the reaction CH3OH* → CH2OH* + H* on Rh(111) precovered with 1.3 hfac per nm², 1.57 nm² cell, hfac: hexafluoroacetylacetonate
functional: harmonic transition-state theory on optB88-vdW//rev-vdW-DF2
remark: the same calculation in rev-vdW-DF2 missed its lab check on clean surfaces' barriers
log10 of the rate constant of the forward reaction in s⁻¹ at 200 °C: 4.7
log10 of the rate constant of the forward reaction in s⁻¹ at 300 °C: 6.1
log10 of the rate constant of the forward reaction in s⁻¹ at 400 °C: 7.1
log10 of the reverse rate constant in s⁻¹ at 300 °C, per site at unit coverages: 6.7

ordered Hf0.5Zr0.5O2 (Pc), Rh_Hf, net spin 1 μB at charge -4 and 0 μB at charge -5, in a metastable form at charge -4
functional: HISS
remark: it has rearranged away from the named sites; one charge is never the lowest (negative U); such barriers missed their lab check, and real ones can be far lower
classical electron capture barrier at charge -4 from the configuration coordinate diagram: 0.02 eV
Marcus barrier height for electron trapping at the defect with charge -4: 0.02 eV